{"compound": "wurtzite gallium nitride", "space_group": "P6₃mc, hexagonal", "system": "Sc incorporated on the Ga sublattice next to a native N interstitial (Sc(Ga)–Nᵢ), charge +2, spin 1/2, about Cs symmetry, nucleus: Ga with 4 N at 1.91 to 2.01 Å, 4.54 Å from the atom with the most spin, mean of 2 alike", "method": "DD-PBE0 on HSE06 geometries", "remark": "the sign means little, as η is near 1", "nuclear quadrupole coupling constant (NQCC) of gallium-69 [MHz]": 19.6}
{"compound": "β-gallium oxide", "system": "Ta incorporated on the Ga sublattice (Ta(Ga)), charge +1, spin 1/2, on the Ga site with 6 O at a mean 2.00 Å, about Cs symmetry, nucleus: Ga with 4 O at 1.82 to 1.90 Å, 3.38 Å from the atom with the most spin", "method": "PBEsol on HSE06 geometries", "remark": "sensitive to the k-mesh", "nuclear quadrupole coupling constant (NQCC) of gallium-69 [MHz]": 22.2, "Voronoi spin population of the atom [electrons]": 0.005}